Simulation summary

| Crystal | Space group | System | Functional | Remark | Result |
|---|---|---|---|---|---|
| Ca2CdI6 | C2/m | neutral I vacancy (next to 2 Ca and 1 Cd), 27-atom cell | rVV10 | doubtful | total spin moment ms of the cell 0.500 Bohr magnetons; largest local magnetic moment (spin contribution) 0.154 Bohr magnetons |
| CrPd14Ga | P4/mmm | neutral Pd vacancy (site 1 of 5), 32-atom cell | HSE06 | doubtful | total spin moment ms of the cell 1.2 Bohr magnetons |
| Ag₂BeSiSe₄ | I-4, tetragonal | point defect Co_Ag (site 1 of 2), 1/10 substitution | BEEF-vdW | - | total spin moment ms of the cell 1.999 Bohr magnetons; largest local magnetic moment (spin contribution) 1.773 Bohr magnetons |
| wakefieldite (yttrium vanadate) | - | point defect Ge_O, 1/24 substitution | PBEsol | - | total spin moment ms of the cell 1.939 Bohr magnetons; largest local magnetic moment (spin contribution) 0.549 Bohr magnetons |
| WCaSr₂N₄ | Pmn2₁, orthorhombic | point defect Ca_W⁰, supercell of 32 atoms | PBEsol | - | total spin moment ms of the cell 4 Bohr magnetons |
| indium gallium zinc oxide | R3m, rhombohedral | point defect Cr_In, 1/4 substitution | optPBE-vdW | - | total spin moment ms of the cell 3 Bohr magnetons; largest local magnetic moment (spin contribution) 2.841 Bohr magnetons |
| PtS₂O₈ | C2/m, monoclinic | vanadium substituting for Pt, 1/4 substitution | r²SCAN+D3(BJ) | - | total spin moment ms of the cell 1 Bohr magnetons; largest local magnetic moment (spin contribution) 0.918 Bohr magnetons |
| SnGeN₂ | Ima2, orthorhombic | point defect Bi_Sn, 1/8 substitution | r2SCAN | doubtful | total spin moment ms of the cell 0.408 Bohr magnetons; largest local magnetic moment (spin contribution) 0.028 Bohr magnetons |
| Ti2GeO6 | P42/mnm | Sb substituting for Ti, 1 in 8 | r2SCAN | doubtful | total spin moment ms of the cell 0.260 Bohr magnetons; largest local magnetic moment (spin contribution) 0.099 Bohr magnetons |
| hexagonal yttrium indate | P6₃cm, hexagonal | point defect Cd_Y (site 2 of 2), 1/6 substitution | HLE17 | - | total spin moment ms of the cell 1.016 Bohr magnetons; largest local magnetic moment (spin contribution) 0.136 Bohr magnetons |
| Ag₄TeO₄S | P2₁3, cubic | point defect C_S, 1/4 substitution | r²SCAN+D3(BJ)-ATM | doubtful: the moment doesn't fit the electron count, so bands are partly filled on this k-mesh | total spin moment ms of the cell 1.783 Bohr magnetons; largest local magnetic moment (spin contribution) 0.179 Bohr magnetons |
| GaIn₇Se₅S₃ | P3m1, trigonal | point defect Sb_S (site 3 of 3), 1/12 substitution | r²SCAN+D3(BJ)-ATM | - | total spin moment ms of the cell 0.997 Bohr magnetons; largest local magnetic moment (spin contribution) 0.218 Bohr magnetons |
| ZnCd₆MgSe₈ | P-42m, tetragonal | point defect Sb_Se (next to 3 Cd and 1 Mg), 1/16 substitution | PBEsol | doubtful | total spin moment ms of the cell 0.333 Bohr magnetons; largest local magnetic moment (spin contribution) 0.097 Bohr magnetons |
| Ag2MoBr6 | - | neutral Ag-on-Mo antisite in a sheet, 36-atom cell | HSE03 | - | total spin moment ms of the cell 3 Bohr magnetons; largest local magnetic moment (spin contribution) 1.853 Bohr magnetons |
| Al₂Bi₂SrO₇ | R32, rhombohedral | point defect Sn_Bi, 1/8 substitution | optB88-vdW | - | total spin moment ms of the cell 1 Bohr magnetons; largest local magnetic moment (spin contribution) 0.466 Bohr magnetons |
| FeCa₃N₃ | P6₃/m, hexagonal | point defect V_N⁰, supercell of 28 atoms | r2SCAN | doubtful | total spin moment ms of the cell 0.603 Bohr magnetons |